crystal & space group & method & result \\
\hline
tetragonal Pt2 Ti2 Zn1 & P4/mbm & r2SCAN & width of hyperbolic range 0.00 eV; mean interband ε2 from 800 to 2500 nm 44 \\
hexagonal Pd1 Sn2 Ti6 & P-62m & r2SCAN & formation energy -0.35 eV per atom \\